DFT results

| Compound | Symmetry | Functional | Minimum first-shell distance around Sc [Å] | Maximum distance from Sc to its first-shell neighbors [Å] |
|---|---|---|---|---|
| ordered Sc0.75Al0.25N | No. 6 | PBE | 2.057 | 2.335 |
| AlScGaInO6 | No. 8 | PBE | 2.044 | 2.263 |